Task: estimate the r2SCAN result for Ce2PdPt5Al4 intermetallic (Cmmm, no. 65) (on the lattice of Ca2PdPt5Al4) (remark: doubtful).
Answer: electronic density of states near the Fermi level (within about 0.4 eV) 0.845 states/eV per atom

Task: estimate the optB88-vdW result for Pd3NiSn2Sb6 (R-3) (on the lattice of Pd3AuSn2Sb6).
Answer: electronic density of states near the Fermi level (within about 0.4 eV) 0.454 states/eV per atom

Task: estimate the r2SCAN result for Zr3NbTi2Ge4 (Amm2) (-0.8% biaxial strain in the (100) plane).
Answer: 589 nm reflectivity 49.13 %, real part of the complex refractive index at 589 nm 3.453, extinction coefficient at 589 nm 2.706, real part of the complex refractive index at 193 nm 2.212 and extinction coefficient at 193 nm 2.569

Q: What does HSE06 give for CdHgSeTe (Pmm2) (+2% biaxial strain in the (010) plane)?
A: The computed band gap is 0.31 eV.

Q: What does PBEsol give for scheelite-type SrMoO4 (I41/a) (at 8 GPa)?
A: The conduction-band effective mass is 2.59 m_e.

Task: estimate the SOGGA result for δ3-MoN (at 10 GPa).
Answer: electronic density of states near the Fermi level (within about 0.4 eV) 0.389 states/eV per atom

Q: What does PBEsol give for indium aluminum antimonide (InAl2Sb3) (Imm2, no. 44) (+0.75% shear strain between [010] and [100])?
A: The conduction-band effective mass is 0.05 m_e.

Q: What does PBEsol give for TaMoN2 (Pmm2)?
A: The volume per atom is 10.3 Å³/atom.